First-principles data

Task: estimate the TM result for ReMo2WB8 [Pm] (remark: doubtful: it includes the strain energy of another functional's geometry).
Answer: E_form -0.4 eV per atom